DFT results

## Rh6SnSb [Fm-3m]
r2SCAN results
volume: 15.1 Å³ per atom

## K$_4$ZnPu$_3$O$_{12}$ [Im$\bar{3}$m, cubic]
r2SCAN results
net magnetic moment: 0.30 μB per atom